crystal	space group	theory	remark	formation energy from the elements [eV per atom]
SbSeO	No. 139	mBEEF	-	-0.6
Ga<sub>2</sub>ZnGeO<sub>6</sub>	No. 123	MACE-MPA-0 (machine-learned potential)	-	-0.9
Fe<sub>3</sub>V	No. 221	r2SCAN	doubtful	0.0
ordered Hf<sub>1.5</sub>Ti<sub>0.5</sub>Ru	No. 38	rMS-RPBEl	doubtful: it includes the strain energy of another functional's geometry	-0.5
VBaF<sub>6</sub>	No. 148	PBEsol	-	-3.3
PdSrCl<sub>6</sub>	No. 166	rev-vdW-DF2	-	-1.3
Au<sub>2</sub>Mg<sub>5</sub>Ba	No. 71	OFR2	doubtful: it includes the strain energy of another functional's geometry	-0.4
Sn<sub>2</sub>ScLiO<sub>6</sub>	No. 146	SevenNet-0+D3(BJ) (machine-learned potential)	-	-2.3
COS	No. 160	optPBE-vdW	-	-0.7
C<sub>17</sub>H<sub>15</sub>PO<sub>4</sub>	No. 1	MS-PBEl	doubtful: it includes the strain energy of another functional's geometry	-0.2
SnPb<sub>5</sub>S<sub>5</sub>Se	No. 6	PET-MAD-S 1.6 (machine-learned potential)	-	-0.7
AgAu5Cu	Imm2	r2SCAN	-	0.0
C<sub>8</sub>H<sub>18</sub>N<sub>2</sub>O<sub>4</sub>	No. 12	r²SCAN+D3(BJ)-ATM	-	-0.5
Ta4N3	I4/mmm	RPA@r²SCAN	-	-1.0
NbFeNi	Pma2	SOGGA	-	-0.2
Li2Nb2Se3S	P3m1	LDA	doubtful: it includes the strain energy of another functional's geometry	-1.3
PbHgZn2Te2Se2	P1	HSE06	-	-0.5
ordered Ba<sub>0.5</sub>Sr<sub>1.5</sub>CeO<sub>3</sub>	No. 5	SevenNet-l3i5 (machine-learned potential)	-	-2.6
Rb<sub>2</sub>SCl<sub>4</sub>Br<sub>2</sub>	No. 139	LDA	doubtful: it includes the strain energy of another functional's geometry	-1.4
GaIn<sub>2</sub>SbAs<sub>4</sub>	No. 121	TM	doubtful: it includes the strain energy of another functional's geometry	0.0
NbTaZnSr<sub>3</sub>O<sub>9</sub>	No. 156	HSE06	-	-2.9
MgSrO<sub>2</sub>	No. 63	PBEsol	-	-2.7
NbSc<sub>4</sub>P<sub>5</sub>	No. 71	PBEsol	-	-1.4
Li4SrAs2	R-3m	PBEsol+D3(BJ)	doubtful: it includes the strain energy of another functional's geometry	-0.9
SnAgRhMn	No. 216	MACE-MPA-0 (machine-learned potential)	-	-0.1
Sn<sub>2</sub>Mn<sub>2</sub>Yb	No. 139	MS-B86bl	not the ground state; doubtful	-0.3
InGdS<sub>2</sub>	No. 166	MS1	doubtful: it includes the strain energy of another functional's geometry	-1.4
ZrPtSi	P-62m	BLYP	-	-1.0
Ti3FeTe6	R-3	HSE06	-	-0.6
RuMnCl<sub>6</sub>	No. 12	MACE-MPA-0 (machine-learned potential)	doubtful: it includes the strain energy of another functional's geometry	-0.8
Al<sub>6</sub>Ag<sub>3</sub>Ni<sub>2</sub>Co	No. 6	HSE06	doubtful: it includes the strain energy of another functional's geometry	-0.3
AuScCa	No. 189	r²SCAN-L	doubtful: it includes the strain energy of another functional's geometry	-0.3